| Compound | Space group | Functional | Shear modulus [GPa] | Young's modulus of elasticity [GPa] |
|---|---|---|---|---|
| Ga15MoSe40 | P1, triclinic | r²SCAN+rVV10 | 13 | 32 |
| Mn5Co3 | Cmmm, orthorhombic | DFT-r2SCAN | 99 | 241 |